host Hf-O bond close to the interface of an amorphous HfO2 film on amorphous In2O3, 2.0 Å into the amorphous HfO2 from interface 1, total charge 0, reaction: Hf-O + H2O → Hf-OH + H-O
functional: r²SCAN+rVV10
remark: one path at one site in one model; the bonds that change differ from those named; may include a change elsewhere in the stack; not checked against measurements
energy of the initial state with respect to the neutral site plus free H2O: -0.36 eV
transition-state energy, E_TS, with the bare neutral site and H2O in the gas phase as the energy zero: 0.93 eV
final-state energy on the reaction path, measured from the unreacted neutral site and isolated H2O: -0.43 eV

an O vacancy near the interface of SiO2 on Si0.75Ge0.25(001) strained to Si, 5.7 Å into the amorphous SiO2 from interface 1, total charge 0, reaction: Si-Si + H2O → Si-OH + H-Si
functional: RPBE
remark: one path at one site in one model; not checked against measurements
energy of the initial state with respect to the neutral site plus free H2O: 0.13 eV
transition-state energy, E_TS, with the bare neutral site and H2O in the gas phase as the energy zero: 2.20 eV
final-state energy on the reaction path, measured from the unreacted neutral site and isolated H2O: -0.68 eV